Computed values

## orthorhombic CdHg₃S₃Te in No. 31
PBEsol results
B0: 54 GPa

## tetragonal Ge₂LaPtSn in No. 107
PBEsol results
B0: 98 GPa

## cubic CaGa₃ in No. 221
LDA results
B0: 56 GPa

## monoclinic Bi₃Cs₃SSe₃Te₂ in No. 8
PET-OMat-S (machine-learned potential) results
B0: 27 GPa

## tetragonal As₆Ga₇N in No. 119
PBEsol results
B0: 77 GPa

## rhombohedral CrVZr₂ in No. 166
r²SCAN results
remark: doubtful
B0: 92 GPa

## monoclinic O₈Si₃Sn in No. 12
PBEsol results
B0: 264 GPa

## cubic Br₆Cs₂SrZn in No. 225
MACE-MPA-0 (machine-learned potential) results
B0: 21 GPa

## triclinic Bi₃Nb₄O₁₆Sb in No. 1
PBEsol results
remark: doubtful: the cell isn't fully relaxed
B0: 85 GPa

## BeCd2ZnSe4 in R3m
PET-MAD-S 1.6 (machine-learned potential) results
B0: 55 GPa

## orthorhombic Al₂AsO₈Ta in No. 65
HSE06 results
B0: 239 GPa

## tetragonal AgCuHf in No. 107
PBEsol results
B0: 143 GPa

## YCuS2 in P2/m
PET-OMAD-S (machine-learned potential) results
B0: 72 GPa

## Zr2Co2BiSb in P-4m2, 1 + 1 superlattice
PBEsol results
B0: 142 GPa

## rhombohedral HKSe in No. 160
PBEsol results
B0: 17 GPa

## ScGeTe3 in P-31m
rVV10 results
B0: 28 GPa